Calculated properties

La8CoPd2 [C2/m] | DFT-r2SCAN | elastic constant C46 -2.2 GPa
Sc(SeH)Se [Pmn21] | r2SCAN+rVV10 | electron effective mass parallel to the layers 0.75 m_0 | m_e* (DOS) 2.3 m_0 | CB effective density of states at 300 K 8.8e+19 cm^-3 | energy separation between the two lowest conduction bands 0.00 eV | m_h 0.44 m_0 | m_h* (∥ layers) 0.32 m_0
Ta4MoS8 [P63/mmc] | DFT-r2SCAN | d ln μ/d ln V of the magnetic moment μ 1.61 | bulk modulus (K) 96.3 GPa
InGaSe3 [Cc] | r2SCAN+rVV10 | Pugh's ratio B/G 1.85 | longitudinal sound velocity 3.34 km/s | transverse speed of sound 1.87 km/s | average elastic wave velocity v_m 2.08 km/s | Debye temperature 207 K | κ_min 0.44 W/mK
Ca5(O2)(PO4)3 [P63/m] | DFT-r2SCAN | volume per atom 12.1 Å³/atom
CaAu5In [I-4m2] | DFT-r2SCAN | volume-normalised absorption cross-section of a small spherical particle in water over 400–700 nm 23 μm²/μm³ | volume-normalised absorption cross-section of a small spherical particle in water over 700–1350 nm 4.0 μm²/μm³
BaLaGaO4 [P212121] | DFT-r2SCAN | elastic constant C11 196 GPa | elastic constant C12 54.5 GPa | elastic constant C13 75.5 GPa | elastic constant C22 155 GPa | elastic constant C23 82.4 GPa | elastic constant C33 196 GPa
C4H14Cl2N2S2Te [P-1] | r2SCAN+rVV10 | electric field gradient (EFG) V_zz at tellurium nuclei -112 ×10²¹ V/m² | quadrupole asymmetry parameter for tellurium 0.29